Calculated properties

HSE06+D3 predicts that C2H6Zn [P21/c] (remark: doubtful) has a hole effective mass (harmonic mean over directions) of 2.776 m0.
LDA gives Al3GaGe4Se4 [R-3m] a hole effective mass (harmonic mean over directions) of 0.201 m0 and a relative energy E_rel (reference: Pm ordering) of -0.694 meV/atom.